Computed values

At the PBEsol level, FrKTiCl6 (F-43m) shows a Voigt–Reuss–Hill shear modulus of 5.63 GPa, a Hill-averaged Young's modulus of 14.67 GPa, a stiffness matrix element C11 of 18.59 GPa, a stiffness matrix element C12 of 9.19 GPa and a stiffness matrix element C44 of 6.36 GPa.

At the PET-OMat-S (machine-learned potential) level, CdAlGaSe3Te (P1) shows a Voigt–Reuss–Hill shear modulus of 17.49 GPa, a Hill-averaged Young's modulus of 44.01 GPa, a highest Γ-point phonon frequency of the simulation cell of 341.3 cm-1, a Poisson's ratio (Hill) of 0.258, an isotropic aggregate VP of 3.364 km/s and a vt (polycrystal) of 1.921 km/s.

According to PET-OMat-S (machine-learned potential), Ta3Ni2 (I4/mmm) has a Voigt–Reuss–Hill shear modulus of 42.68 GPa, a Hill-averaged Young's modulus of 119.3 GPa, a stiffness matrix element C11 of 223.9 GPa, a stiffness matrix element C12 of 212.8 GPa, a stiffness matrix element C13 of 153.4 GPa and a stiffness matrix element C33 of 264.0 GPa.

According to PBEsol, AgCdCuGeTe4 (I-4, no. 82) has a Voigt–Reuss–Hill shear modulus of 17.45 GPa, a Hill-averaged Young's modulus of 46.90 GPa, a highest Γ-point phonon frequency of the simulation cell of 216.3 cm-1, a Cu2CdGeTe4–Ag2CdGeTe4 mixing energy (I-42m endmembers as reference) of -1.306 meV/atom, a Poisson's ratio (Hill) of 0.344 and an isotropic aggregate VP of 3.469 km/s.

According to PET-OMat-S (machine-learned potential), La2MnSn (R3m) (remark: not the ground state) has a Voigt–Reuss–Hill shear modulus of 17.13 GPa, a Hill-averaged Young's modulus of 42.96 GPa, a stiffness matrix element C11 of 72.26 GPa, a stiffness matrix element C12 of 18.88 GPa, a stiffness matrix element C13 of 19.21 GPa and a stiffness matrix element C33 of 28.58 GPa.

At the PBEsol level, GeSSeSn (R3m, no. 160) (remark: doubtful: it relaxed to a cell whose proportions differ from the given one's by over 8%) shows a Voigt–Reuss–Hill shear modulus of 30.54 GPa, a Hill-averaged Young's modulus of 75.99 GPa, a stiffness matrix element C11 of 104.6 GPa, a stiffness matrix element C12 of 25.52 GPa, a stiffness matrix element C13 of 34.42 GPa and a stiffness matrix element C33 of 59.54 GPa.

According to PBEsol, F4FeLi (Cmmm, no. 65) has a Voigt–Reuss–Hill shear modulus of 31.31 GPa, a Hill-averaged Young's modulus of 79.52 GPa, a largest local magnetic moment (spin contribution) of 3.913 μ_B, a Poisson's ratio (Hill) of 0.270, an isotropic aggregate VP of 5.313 km/s and a vt (polycrystal) of 2.983 km/s.

At the PET-OMat-S (machine-learned potential) level, Nb2PtCu (I4/mmm) shows a Voigt–Reuss–Hill shear modulus of 70.77 GPa, a Hill-averaged Young's modulus of 187.8 GPa, a stiffness matrix element C11 of 226.6 GPa, a stiffness matrix element C12 of 176.5 GPa, a stiffness matrix element C13 of 135.9 GPa and a stiffness matrix element C33 of 276.8 GPa.

According to r2SCAN, CsRb3TlBr5 (P1) has a Voigt–Reuss–Hill shear modulus of 6.32 GPa, a Hill-averaged Young's modulus of 16.46 GPa, a highest Γ-point phonon frequency of the simulation cell of 106.9 cm-1, a Cs4TlBr5–Rb4TlBr5 mixing energy (I4 endmembers as reference) of 4.213 meV/atom, a Poisson's ratio (Hill) of 0.302 and an isotropic aggregate VP of 2.386 km/s.

At the HSE06 level, Ir2Pb3Sn (Pn-3m, no. 224) shows a Voigt–Reuss–Hill shear modulus of 29.13 GPa, a Hill-averaged Young's modulus of 80.09 GPa, a highest Γ-point phonon frequency of the simulation cell of 138.6 cm-1, an IrSn2–IrPb2 mixing energy (Fm-3m endmembers as reference) of 25.95 meV/atom, a Poisson's ratio (Hill) of 0.375 and an isotropic aggregate VP of 3.302 km/s.

According to PET-OMAD-S (machine-learned potential), Mo3TaW2 (Cmm2, no. 35) has a Voigt–Reuss–Hill shear modulus of 94.39 GPa, a Hill-averaged Young's modulus of 252.3 GPa, a Poisson's ratio (Hill) of 0.337, an isotropic aggregate VP of 5.112 km/s, a vt (polycrystal) of 2.538 km/s and a Debye temperature derived from elastic moduli of 338.0 K.

At the PET-OMat-S (machine-learned potential) level, HfNbMoN3 (P312) shows a Voigt–Reuss–Hill shear modulus of 154.1 GPa, a Hill-averaged Young's modulus of 391.5 GPa, a stiffness matrix element C11 of 414.5 GPa, a stiffness matrix element C12 of 173.1 GPa, a stiffness matrix element C13 of 202.2 GPa and a stiffness matrix element C33 of 625.3 GPa.